SnH$_2$Cl$_2$ + AlH$_3$ → SnH$_3$Cl + AlH$_2$Cl (gas-phase ligand exchange) | PBE0-D3(BJ)//ωB97X-D3(BJ) (remark: not checked against measurements; part of the path wasn't followed, so the barrier may be higher) | relative enthalpy ΔH of the singlet TS at 298 K (separated reactants as zero): -59.5 kJ mol⁻¹
gas-phase ligand exchange PtH(MeCp)(CH3)2 + AlH3 → PtH2(MeCp)(CH3) + AlH2(CH3) | PW6B95-D3(BJ)//ωB97X-D3(BJ) (remark: not checked against measurements) | H(TS) − ΣH(isolated starting reactants) at 298 K for step 2 of 2 on the singlet path: -30.6 kJ mol⁻¹
O-transfer channel of the gas-phase Pt(PF$_3$)$_3$ + N$_2$O reaction leading to PtO(PF$_3$)$_3$ + N$_2$ | r²SCAN-D4//ωB97X-D3(BJ) (remark: the same calculation in ωB97M-V missed its lab check on activation energies; strong spin-orbit coupling is left out; a far lower saddle may exist) | enthalpy of the transition state at 298 K relative to the separated reactants for step 2 of 2 on the triplet pathway: 200.5 kJ mol⁻¹
gas-phase ligand exchange MoCp2Cl2 + AlH3 → MoHCpCl2 + AlH2Cp | PW6B95-D3(BJ)//ωB97X-D3(BJ) (remark: not checked against measurements; a lower saddle may exist) | enthalpy of the transition state at 298 K relative to the separated reactants for step 2 of 2 on the triplet pathway: 2.2 kJ mol⁻¹
Pt(CH$_3$)$_2$(cod) + SiH$_2$Cl$_2$ → Pt(SiHCl$_2$)(CH$_3$)(cod) + CH$_4$ in the gas phase (cod = 1,5-cyclooctadiene), cod: 1,5-cyclooctadiene | PBE0-D3(BJ)//ωB97X-D3(BJ) (remark: not checked against measurements) | H(TS) − ΣH(isolated starting reactants) at 298 K for step 1 of 2 on the singlet path: 37.2 kJ mol⁻¹
the gas-phase protolysis Pt(CH3)3Cp + HI → Pt(CH3)2CpI + CH4 | PBE0-D3(BJ)//ωB97X-D3(BJ) (remark: the same calculation in ωB97M-V missed its lab check on activation energies) | H(TS) − ΣH(isolated starting reactants) at 298 K for step 2 of 2 on the singlet path: 77.9 kJ mol⁻¹
the gas-phase abstraction HfF4 + SiCl3 → HfF3 + SiCl3F | PBE0-D3(BJ)//ωB97X-D3(BJ) (remark: the same calculation in ωB97M-V missed its lab check on activation energies; the saddle lies below the separated products; part of the path wasn't followed, so the barrier may be higher; strong spin-orbit coupling is left out) | transition-state enthalpy at 298 K (relative to the separated reactants, doublet path): 22.5 kJ/mol
the gas-phase protolysis TaI5 + HN(CH3)2 → Ta(N(CH3)2)I4 + HI | r²SCAN-D4//ωB97X-D3(BJ) (remark: the same calculation in ωB97M-V missed its lab check on activation energies; part of the path wasn't followed, so the barrier may be higher) | H(TS) − ΣH(isolated starting reactants) at 298 K for step 1 of 2 on the singlet path: 11.8 kJ mol⁻¹